CeNF (R-3m), +3.6% shear strain between [1-100] and [0001] / r²SCAN / strain energy per atom 4.130 meV/atom / shear stress component 2.545 GPa
In3Al2P2N2As (Pm), ε = +3% along [001], all other strain components zero / SG4 / strain energy per atom 8.252 meV/atom / σ (uniaxial, tension positive) 4.585 GPa
lithium vanadium selenide LiVSe2 (R3m), +1.5% (0001) biaxial strain, out-of-plane dimension fixed / PET-OMAD-S (machine-learned potential) / strain energy per atom 4.044 meV/atom / avg. in-plane stress (+ = tension) 2.590 GPa
Tl2PdF3Br (Amm2), +4.5% shear deformation between [001] and [100] / PET-OMAD-S (machine-learned potential) / strain energy per atom 0.941 meV/atom / shear stress component 0.310 GPa
LiLuCl4 (I41/a), +2.4% biaxial strain in the (100) plane, other dimensions held / GGA-PBEsol / strain energy per atom 6.214 meV/atom / avg. in-plane stress (+ = tension) 2.232 GPa
Ti4TaAl5 (P4/mmm), +1.6% biaxial strain in the (001) plane / MACE-MPA-0 (machine-learned potential) / strain energy per atom 4.577 meV/atom / avg. in-plane stress (+ = tension) 2.751 GPa
hafnium zirconium titanium selenide Hf2ZrTiSe8 (P2), ε_biax = +0.8% in the (100) plane / r2SCAN+D3(BJ) / strain energy per atom 1.265 meV/atom / avg. in-plane stress (+ = tension) 1.121 GPa
CoGe2 (C2/m), +3% biaxial strain in the (001) plane, other dimensions held / SevenNet-0 (machine-learned potential) / strain energy per atom 20.14 meV/atom / avg. in-plane stress (+ = tension) 6.676 GPa
intermetallic Zn2Gd (Fd-3m), ε_[110] = +2%, uniaxial / PET-OMat-S (machine-learned potential) / strain energy per atom 2.008 meV/atom / σ (uniaxial, tension positive) 1.646 GPa
In2W3O12 (Pbcn), +1.5% biaxial strain in the (001) plane / r2SCAN+D3(BJ)+SOC / strain energy per atom 1.631 meV/atom / avg. in-plane stress (+ = tension) 0.950 GPa
Mg6MnAs2 (P-62m), +0.75% uniaxial strain along [0001] / GGA-PBEsol / strain energy per atom 0.225 meV/atom / σ (uniaxial, tension positive) 0.376 GPa
barium arsenide BaAs3 (C2/m), ε_[001] = -2%, uniaxial / PET-OMAD-S (machine-learned potential) / strain energy per atom 1.705 meV/atom / σ (uniaxial, tension positive) -1.020 GPa